First-principles data

4H-SiC (P6_3mc), complex formed by O in an interstitial position and Si on the C site, on the hexagonal site of C, net spin 0 μB at charge +2 and 1 μB at charge +1, in a metastable form at charge +1 | HSE06 (remark: one charge is never the lowest (negative U); such barriers missed their lab check, and real ones can be far lower) | classical capture barrier from the configuration-coordinate curves (hole capture at charge +1) 0.13 eV | Marcus capture barrier (hole capture at charge +1) 0.11 eV